DFT results

The (100) surface of Cr3Ga [Pm-3n] (ending in half a plane of Cr over Cr2Ga) was studied in r2SCAN meta-GGA, where its tensile surface stress averaged over directions equals 1.2 N/m. thorium titanate (110) [C2/c, monoclinic] (terminated by O over O and Ti) was studied in r2SCAN meta-GGA, where its outer atoms move out from slab middle (O) equals -0.06 Å. Within r2SCAN+rVV10 with HSE06 band edges, a Sn-for-Bi substitution (Sn_{Bi}) in bismuth tetrathiophosphate [Ibca, orthorhombic] (Wyckoff site 8e at 0, 0.25, 0.11, growth conditions giving the lowest defect formation energy) is found to have a formation energy with Fermi level in mid gap of 0.58 eV. Within r2SCAN meta-GGA, Ta3W (010) [Cmcm, orthorhombic] (terminated by Ta3W over Ta3W) is found to have a work function of 4.81 eV. A Pm-for-Cd substitution (Pm_{Cd}) in CdSiSb2 [I-42d, tetragonal] (in the growth regime where the defect forms most readily) was studied in r2SCAN+rVV10 with HSE06 band edges (remark: further charges may be stable), where its formation energy with Fermi level in mid gap equals 2.38 eV. Within r2SCAN with HSE06 band edges, a Eu-for-Mg substitution (Eu_{Mg}) in Mg6SeS5 [C2/m, monoclinic] (8j position, fractional coordinates 0.24, 0.33, 0.75, at the defect's most favourable allowed chemical potentials) is found to have a formation energy with Fermi level in mid gap of 1.02 eV. A Co-for-Cu substitution (Co_{Cu}) in Cu3Ga3Te4Se2 [C2, monoclinic] (crystallographic site 4c, frac. coords. [0.13, 0.51, 0.38]) was studied in r2SCAN+rVV10 with HSE06 band edges (remark: further charges may be stable), where its transition level above valence band (+1/0) equals 0.44 eV and its transition level below conduction band (+1/0) equals 0.87 eV. Within PBE0, the vacancy–Ti complex (V_{O}–Ti_{Hf}) in hafnon (hafnium orthosilicate) is found to have a binding energy (positive if they attract) (Ti_Hf(0) + v_O(+2) → Ti_Hf–v_O(+2)) of 0.46 eV, a binding energy (positive if they attract) (Ti_Hf(0) + v_O(+1) → Ti_Hf–v_O(+1)) of 1.14 eV, a binding energy (positive if they attract) (Ti_Hf(0) + v_O(0) → Ti_Hf–v_O(0)) of 0.40 eV, a binding energy (positive if they attract) (Ti_Hf(-1) + v_O(0) → Ti_Hf–v_O(-1)) of 0.27 eV and a binding energy (positive if they attract) (Ti_Hf(-2) + v_O(0) → Ti_Hf–v_O(-2)) of 0.91 eV. The (010) surface of InAsSe3 [Cmc21] (ending in Se over Se and As, from the bulk band edges) was studied in r2SCAN+rVV10, where its ionization energy equals 5.66 eV. A Cr-for-Zn substitution (Cr_{Zn}) in CdZn2S3 [Cc, monoclinic] (site 4a: 0.0 0.25 0.5) was studied in r2SCAN with HSE06 band edges, where its emission width at 300 K (electron capture at charge +1) equals 0.36 eV. A Co-for-Sn substitution (Co_{Sn}) in inverse spinel dizinc stannate [Imma, orthorhombic] was studied in r2SCAN with HSE06 band edges, where its zero phonon line (hole capture at charge -1) equals 1.67 eV, its relaxation energy (hole capture at charge -1) equals 0.55 eV, its mean phonon energy (hole capture at charge -1) equals 57 meV, its lower bound on the Huang Rhys factor (hole capture at charge -1) equals 9.6, its classical barrier to nonradiative capture (hole capture at charge -1) equals 0.57 eV and its emission peak if radiative (hole capture at charge -1) equals 1.12 eV. Within r2SCAN+rVV10, ordered In0.25Al0.75Sb (100) [P-43m, cubic] (terminated by a half layer of InAl over 2 Sb) is found to have a filled surface states above valence top of 0.12 eV, an empty surface states below conduction bottom of 0.52 eV and a tensile surface stress averaged over directions of 1.3 N/m.